Calculations on AlGa2P2As (space group P3m1) with AM05 yield a volume of 21.4 Å³/atom.
With SevenNet-l3i5 (machine-learned potential), we obtain for CeRbOSe (space group Pmm2) ((001)-plane biaxial strain: +3.6%) a volume of 34.7 Å³/atom.
With r²SCAN, we obtain for ordered Sc0.4In0.2Al0.4N (space group Immm) (uniaxial [100] strain of +3%) a volume of 10.8 Å³/atom.
Calculations on Pb3Si5 (space group Pmm2) ((001)-plane biaxial strain: -1%) with GGA-PBEsol yield a volume of 26.3 Å³/atom.
Calculations on InGaTe2 (space group I222) with PET-OMAD-S (machine-learned potential) yield a volume of 28.4 Å³/atom.
With GGA-PBE, we obtain for Ga3ScO6 (space group Cm) a volume of 11.6 Å³/atom.
Calculations on VMn3O8 (space group R-3m) with PBE+D3(BJ) yield a volume of 10.9 Å³/atom.
With r²SCAN, we obtain for V2H (space group C222) ((100)-plane biaxial strain: -0.8%) a volume of 9.6 Å³/atom.